DFT results

Q: What does PW91 give for a neutral Pb vacancy defect in BaPbSSe (R3m, no. 160) (28-atom host supercell, chemical potentials taken from the elemental phases) (remark: doubtful: it includes the strain energy of another functional's geometry)?
A: The E$_f$ is 3.24 eV.

Q: What does PET-OMat-S (machine-learned potential) give for a neutral As vacancy defect in Mg$_3$AsSb (Pmm2, no. 25) (30-atom host supercell, chemical potentials taken from the elemental phases)?
A: The E$_f$ is 2.93 eV.

Task: estimate the DFT-PBEsol result for a neutral O vacancy (site 1 of 7) in Mg4Zn3O7 (Cm) (28-atom cell, from the pure elements).
Answer: E$_f$ 4.51 eV

Task: estimate the MACE-MPA-0 (machine-learned potential) result for a neutral In vacancy in Ba4Mg2In2Si3Ge (Fmm2) (24-atom cell, from the pure elements).
Answer: E$_f$ 1.35 eV

Task: estimate the DFT-r2SCAN result for a neutral Ga vacancy defect in cubic spinel ZnGa$_2$O$_4$ (28-atom host supercell, chemical potentials taken from the elemental phases).
Answer: E$_f$ 9.60 eV

Task: estimate the MACE-MPA-0 (machine-learned potential) result for a neutral Hf vacancy defect (site 1 of 3) in Hf$_3$Ti$_2$NbN$_6$ (Pm, no. 6) (24-atom host supercell, chemical potentials taken from the elemental phases).
Answer: E$_f$ 3.77 eV

Q: What does PBE+D3(BJ) give for neutral Ge on the Si site (6-fold site) in Ge$_3$Si$_3$N$_8$ (R$\bar{3}$m, no. 166) (28-atom host supercell, chemical potentials taken from the elemental phases) (remark: doubtful: it includes the strain energy of another functional's geometry)?
A: The E$_f$ is 2.57 eV.

Q: What does DFT-r2SCAN give for the neutral Pt self-interstitial in Pt$_3$Ga$_7$ (Im$\bar{3}$m, no. 229) (platinum-rich, 40 atoms/cell)?
A: The E$_f$ is 0.84 eV.

Task: estimate the SevenNet-0 (machine-learned potential) result for the neutral La self-interstitial in La$_2$MgIn$_9$ (P$\bar{3}$m1, no. 164) (36-atom host supercell, chemical potentials taken from the elemental phases).
Answer: E$_f$ -1.70 eV

Task: estimate the DFT-PBEsol result for a neutral O vacancy (3-fold site) in ZrO2 (Pca21) (24-atom cell, Zr-rich).
Answer: E$_f$ 0.92 eV

Q: What does DFT-PBEsol give for neutral Ge on the Si site (site 1 of 2) in SnSiGe$_2$ (R3m, no. 160) (32-atom host supercell, chemical potentials taken from the elemental phases) (remark: doubtful: it includes the strain energy of another functional's geometry)?
A: The E$_f$ is -0.07 eV.

Q: What does SevenNet-0 (machine-learned potential) give for neutral Mg on the Zn site in MgZnO$_2$ (P$\bar{4}$m2, no. 115) (64-atom host supercell, chemical potentials taken from the elemental phases)?
A: The E$_f$ is -2.37 eV.

Q: What does SCAN give for a neutral Ti vacancy defect (site 2 of 5) in Ti$_4$Si$_3$Ge (P2/m, no. 10) (32-atom host supercell, chemical potentials taken from the elemental phases) (remark: doubtful: it includes the strain energy of another functional's geometry)?
A: The E$_f$ is 1.71 eV.

Task: estimate the MACE-MPA-0 (machine-learned potential) result for the neutral Nb self-interstitial in NbP (I4$_1$md, no. 109) (phosphorus-rich, 36 atoms/cell).
Answer: E$_f$ 6.51 eV

Task: estimate the PBEsol+D3(BJ) result for the neutral Sn self-interstitial in Sn$_2$Si$_3$GeN$_8$ (Pm, no. 6) (28-atom host supercell, chemical potentials taken from the elemental phases) (remark: doubtful: it includes the strain energy of another functional's geometry).
Answer: E$_f$ 1.85 eV

Task: estimate the DFT-PBEsol result for a neutral Hg vacancy defect in BaHg (Pm$\bar{3}$m, no. 221) (barium-rich, 32 atoms/cell).
Answer: E$_f$ 0.14 eV